Simulation summary

[PET-OMat-S (machine-learned potential)] monoclinic WMo5 in #10, uniaxial strain ε = -0.5% along [100]: strain energy = 0.318 meV atom⁻¹, stress along the uniaxial loading direction (positive for tension) = -1.328 GPa
[MACE-MPA-0 (machine-learned potential)] ZrTiN2 in P4/mmm, -2.4% biaxial strain in the (001) plane: strain energy = 23.70 meV atom⁻¹, mean in-plane stress σ∥ (positive = tensile) = -15.15 GPa
[PET-MAD-S 1.6 (machine-learned potential)] alpha-lithium oxide, (110) plane strained biaxially by +2.4%: strain energy = 6.019 meV atom⁻¹, mean in-plane stress σ∥ (positive = tensile) = 4.826 GPa
[PBEsol] monoclinic ScAlN2 in #12, +3% (001) biaxial strain, out-of-plane dimension fixed: strain energy = 28.20 meV atom⁻¹, mean in-plane stress σ∥ (positive = tensile) = 14.47 GPa